First-principles data

Zr2Fe3Si (space group #194) by r2SCAN → largest atomic moment 2.23 μB, magnetisation 0.59 T, size of the spin polarisation at Fermi level 31 %, lead of parallel spins over the best other order 9 meV per magnetic atom
scheelite-type sodium metaperiodate (space group #88) by G0W0 with spin-orbit coupling → calculated band gap 5.04 eV
Th2GeO6 (space group Ccce) by r2SCAN → density 8.74 g/cm³, energy above competing phases 21 meV/atom, cohesive energy 7.03 eV/atom
CoPO4 (cobalt(III) phosphate) (space group #63) by r²SCAN+U → formation energy -1.94 eV/atom